Computed values

Within GFN1-xTB (tight binding), InGa2AlP4 (space group P-4m2) (+4.5% uniaxial strain along [001]) is found to have an energy relative to the unstrained structure of 9.514 meV/atom and a uniaxial normal stress (compression negative) of 3.090 GPa.
Within HSE06+D3(BJ), rock-salt CaSe (space group Fm-3m) (at 0.5 GPa) is found to have a theoretical energy band gap of 3.05 eV. Experiment gives CaSe (NaCl type, Fm-3m) at ambient pressure a band gap of 3.85 eV (single crystal, 2 K, indirect, X conduction band to Gamma valence band).